Calculated properties

r²SCAN+rVV10 run on TiN(001) on BaF2(111) (fluorite structure) finished: interfacial spacing d = 2.05 angstrom
r²SCAN+rVV10 run on Tl(0001) on InTaO4(010) (wolframite structure) finished: interfacial spacing d = 2.38 angstrom
r²SCAN+rVV10 run on fluorite-structured SrF2(111)/Mo(110) interface finished: interfacial spacing d = 2.16 angstrom
r²SCAN+rVV10 run on lithiophosphate-structured Li3PO4(110)/Cu(111) interface finished: interfacial spacing d = 2.26 angstrom
r²SCAN+rVV10 run on BN(0001) (layered boron nitride type)/Pt3Sn(111) interface finished: interfacial spacing d = 3.45 angstrom
r²SCAN+rVV10 run on TiO2(101) (anatase type)/Ta(110) interface finished: interfacial spacing d = 1.47 angstrom
r²SCAN+rVV10 run on NiAl(110) on TaN(110) (rock salt structure) finished: interfacial spacing d = 2.12 angstrom
r²SCAN+rVV10 run on SiC(110) (zinc blende type)/NiAl(110) interface finished: interfacial spacing d = 1.80 angstrom